With harmonic transition-state theory on r2SCAN+rVV10//rev-vdW-DF2, we obtain for O2* splitting into 2 O* on Ir(211) precovered with 1.6 MeCp per nm² (surface cell area 1.82 nm²) (remark: the same calculation in rev-vdW-DF2 missed its lab check on clean surfaces' barriers; no saddle was found on the path) a common logarithm of the rate constant of the back reaction in s⁻¹ per site, at 300 °C and unit coverages of -11.2.